DFT results

orthorhombic LaSc$_5$In$_6$ (space group Immm); r2SCAN; reflectivity at 450 nm: 57 %; reflectivity at 550 nm: 56 %; reflectivity at 633 nm: 57 %; reflectivity at 650 nm: 58 %
hexagonal CeAuSb (space group P6$_3$/mmc); r2SCAN+rVV10; reflectivity at 450 nm: 49 %; reflectivity at 550 nm: 51 %; reflectivity at 633 nm: 49 %; reflectivity at 650 nm: 49 %
tetragonal Pd$_{12}$AuIn$_3$ (space group P4/mmm); r2SCAN; reflectivity at 450 nm: 56 %; reflectivity at 550 nm: 60 %; reflectivity at 633 nm: 62 %; reflectivity at 650 nm: 62 %
rhombohedral LiFe$_6$Ge$_5$ (space group R-3m); r2SCAN; reflectivity at 450 nm: 49 %; reflectivity at 550 nm: 52 %; reflectivity at 633 nm: 53 %; reflectivity at 650 nm: 53 %
Ba2Sr (space group Immm); r2SCAN; reflectivity at 450 nm: 46 %; reflectivity at 550 nm: 55 %; reflectivity at 633 nm: 58 %; reflectivity at 650 nm: 57 %
tetragonal Pd$_4$Cu$_5$Ag (space group P4/mmm); r2SCAN; reflectivity at 450 nm: 56 %; reflectivity at 550 nm: 62 %; reflectivity at 633 nm: 64 %; reflectivity at 650 nm: 64 %
monoclinic Y$_6$CS$_5$ (space group C2/m); r2SCAN; reflectivity at 450 nm: 18 %; reflectivity at 550 nm: 17 %; reflectivity at 633 nm: 58 %; reflectivity at 650 nm: 63 %
hexagonal Ni$_3$Cu (space group P-6m2); r2SCAN; reflectivity at 450 nm: 65 %; reflectivity at 550 nm: 71 %; reflectivity at 633 nm: 70 %; reflectivity at 650 nm: 70 %